Crystal & System & Method & Remark & Result \\
\hline
amorphous form of InGaZnO₄ & O atom (bonded to 1 Ga and 3 Zn; 3.10 Å from the defect) at interstitial H (charge +1; as a hydroxyl; nearest metals Zn at 2.5 Å, Zn at 2.5 Å, In at 2.6 Å, Zn at 2.7 Å and Ga at 3.1 Å) & r²SCAN & such values missed their lab check; a learned potential made the glass; includes a lasting rearrangement of the glass & ¹⁷O NMR quadrupolar coupling parameter C_Q 2.59 MHz; η_Q 0.80 \\
amorphous In-Ga-Zn-O (In:Ga:Zn = 4:2:3) & O atom (bonded to 2 In, 1 Ga and 1 Zn at 1.83 to 2.33 Å), undefected host, quenched structure no. 3 & LAK on r2SCAN geometries & such values missed their lab check; a learned potential made the glass & ¹⁷O NMR quadrupolar coupling parameter C_Q -3.60 MHz \\
amorphous In-Ga-Zn-O (In:Ga:Zn = 3:1:2) & O atom (bonded to 3 Ga; 3.70 Å from the defect) at interstitial H (charge +1; as a hydroxyl; nearest metals Zn at 2.4 Å, In at 2.5 Å, In at 2.7 Å, Ga at 3.0 Å and In at 3.0 Å) & HSE06 on r2SCAN geometries & such values missed their lab check; a learned potential made the glass & ¹⁷O NMR quadrupolar coupling parameter C_Q 6.33 MHz \\